8-cation-layer brookite TiO2(010) slab in vacuum, indices defined for lattice constants 9.2, 5.4, 5.1 Å, nothing adsorbed
functional: one-shot HSE06 on r²SCAN+rVV10 orbitals and geometries
remark: not checked against measurements; one-shot gaps come out too wide in this compound; the k-mesh can miss a band edge
electron affinity referenced to the mean vacuum level of the two surfaces: 3.75 eV
calculated energy band gap (counting any surface states): 4.5 eV

gas-phase dissociative electron attachment e⁻ + SiMe(vinyl) → SiMe⁻ + C2H3
functional: ωB97M-V//ωB97X-D3(BJ)
remark: not checked against measurements
thermochemical reaction threshold ΔE(0 K): 3.00 eV

r-TiO2 (rutile phase), film orientation: (101), strain: 50% of the misfit to MoO2, space group: P1
functional: HSE06 on r²SCAN+rVV10 geometries
remark: not checked against measurements; its symmetry isn't settled
calculated energy band gap: 3.5 eV

the aqueous cleavage of the P-O bond of [P(O)(OH)2-OP(O)2(OH)]⁻ by water, 3 further explicit waters, in pure water, direct path with no adduct
functional: PBE0-D3(BJ)/SMD//B3LYP-D4
remark: this method missed its lab check; the change with temperature is unreliable
common logarithm of the transition-state theory (TST) rate per bond per second in pure water at 80 °C: -5.4
common logarithm of the transition-state theory (TST) rate per bond per second in pure water at 160 °C: -1.9

amorphous indium-zinc oxide (1:5 In:Zn), O atom (bonded to 1 In and 3 Zn; 3.41 Å from the defect) at interstitial H (charge +1; as a hydroxyl; nearest metals Zn at 2.5 Å, Zn at 2.5 Å, Zn at 2.5 Å, Zn at 2.6 Å and Zn at 2.7 Å)
functional: r2SCAN
remark: not checked against measurements; a learned potential made the glass; without the cell's charged background, about 0.2 eV higher per unit of positive charge; with the core hole its sign may differ
initial-state O 1s core-level shift (CLS) from the mean O binding energy in the defect-free film: 0.31 eV
O 1s binding energy shift in the initial-state approximation, relative to the same atom without the defect: 0.13 eV

bare Ru(0001), ordered monolayer of the amine C12H27N (R-NH2 → RNH2*, R = dodecyl)
functional: r²SCAN+rVV10 on rev-vdW-DF2 geometries
remark: not checked against measurements; a small difference, which magnifies errors
differential reaction energy per molecule from 3.97 to 4.54 molecules/nm² (negative = favorable): -1.5 eV
differential reaction energy per molecule from 4.54 to 5.29 molecules/nm² (negative = favorable): -1.1 eV

fluorine-on-oxygen substitutional defect in amorphous indium-gallium-zinc oxide (In:Ga:Zn molar ratio of 3:1:1), charge -1, as a fluoride ion, with two electrons trapped near it, with F bonded to In at 2.17 Å, Zn at 2.18 Å, In at 2.36 Å
functional: r2SCAN
remark: a learned potential made the glass; the ion has left its site, so it's more like an interstitial near a neutral vacancy; in a larger cell the conduction band may take its electrons
highest defect-mode frequency in the harmonic, fixed-host approximation: 373 1/cm
Bader charge on that F atom: -0.80 e

zinc blende GaN with La on 16.7% of the cation sites, stress-free, one quasi-random Ga40La8N48 cell
functional: r²SCAN+rVV10
remark: the same calculation in HSE06 missed its lab check
calculated energy band gap (counting any defect levels): 1.7 eV